Computed values

## AuAg2AsS4 [P-42m]
WC results
remark: without LO-TO splitting
highest-frequency Γ mode without LO–TO splitting: 295 cm⁻¹

## In4Se3S [P3m1]
LDA results
remark: without LO-TO splitting
highest-frequency Γ mode without LO–TO splitting: 267 cm⁻¹